Calculated properties

Compound & Case & Functional & Remark & Energy barrier relative to the most stable pre-reaction complex at the bond [eV] \\
\hline
amorphous SnO2 & reaction Sn-O + NH3 → Sn-NH2 + H-O of one molecule with one Sn-O bond, at one 2.07 Å bond picked as typical, with the attacked Sn bonded to 5 O, and the leaving O to 3 Sn at angles of 113° and 128° to the bond & r²SCAN on r²SCAN+rVV10 geometries & barely checked against measurements; a learned potential made the glass; other bonds change too; probably about 0.2 eV too low, to judge by coupled cluster on molecules; the search is unsure in glasses with a metal; includes the molecule's move from another atom, where it may react more easily; the attacked bond doesn't fully break & 1.29 \\